Compound  Case  Functional  Remark  Segregation energy from its most stable site in bulk Mo (negative if bound) (most stable site) [eV]
Σ5 (001) twist bicrystal of bcc Mo with N at the interface  solute coverage 1.01 atoms/nm²  r2SCAN meta-GGA  this method missed its lab check  -2.70